Calculated properties

Sc5SbS4 in Immm by r2SCAN → enthalpy of formation -1.8 eV/atom
SmIr2Si2 in I4/mmm by r2SCAN → enthalpy of formation -1.2 eV/atom
tetragonal BaLaO in P4/nmm by r2SCAN → enthalpy of formation -2.0 eV/atom
rhombohedral Cd₄ZnO₅ in R3m by r2SCANh → enthalpy of formation -1.2 eV/atom
Ag16Cd7PdGe8Te8Se24 in Cm by r2SCAN+rVV10 → enthalpy of formation -0.3 eV/atom
tetragonal Ag₂CdSiTe₄ in I4̄2m by r2SCAN+rVV10 → enthalpy of formation -0.2 eV/atom
tetragonal Ba₁₆MnHf₇O₃₂ in P4/mmm by r2SCAN → enthalpy of formation -3.3 eV/atom
orthorhombic La₃CuSn₂ in Pnma by PBEsol → enthalpy of formation -0.6 eV/atom
Na2PtSb2 in Cmmm by r2SCAN+rVV10 → enthalpy of formation -0.4 eV/atom
trigonal Hf₂NbC₃ in P3̄m1 by r2SCAN → enthalpy of formation -0.9 eV/atom
tetragonal CsLi₂PSe₄ in I4̄2m by r2SCAN+rVV10 → enthalpy of formation -0.9 eV/atom
SrLaInO4 in Pca21 by r2SCAN → enthalpy of formation -2.8 eV/atom
hexagonal scandium(III) iodide in P6₃/mmc by r2SCAN+rVV10 → enthalpy of formation -1.3 eV/atom; vs measured: ScI3 (FeCl3 type, R-3): formation enthalpy -552 kJ/mol, or -1.43 eV/atom (298 K)
rhombohedral SrY₇Mo₈F₄₈ in R3̄ by r2SCAN → enthalpy of formation -3.5 eV/atom
tetragonal AgCu₂AsTe₄ in I4̄2m by r2SCAN → enthalpy of formation -0.1 eV/atom
monoclinic Y₃Hf₄N₈ in C2/m by r2SCAN → enthalpy of formation -1.8 eV/atom
tetragonal TiW₇ in P4/mmm by r2SCAN → enthalpy of formation -0.1 eV/atom
B2 ScCu in Pm3̄m by r2SCAN → enthalpy of formation -0.3 eV/atom
ZnGeBiAs in R3m by r2SCAN+rVV10 → enthalpy of formation 0.0 eV/atom
tetragonal Pr₂NiO₄ in I4/mmm by r2SCAN+U → enthalpy of formation -2.9 eV/atom
monoclinic Hf₅C₄O in C2/m by r2SCAN → enthalpy of formation -1.5 eV/atom
cubic MnNiRhSn in F4̄3m by r2SCAN → enthalpy of formation -0.4 eV/atom
Mo2NiP in I-42m by r2SCAN → enthalpy of formation -0.3 eV/atom
tetragonal HgBeSe₂ in I4̄2d by HSE06 → enthalpy of formation -0.6 eV/atom